r²SCAN run on Ba2Zn2OSe2F2 in I4/mmm finished: volume = 19.3 Å³ per atom
HSE run on Al₄RuTi in #65 (remark: without LO-TO splitting) finished: top optical phonon = 429 cm⁻¹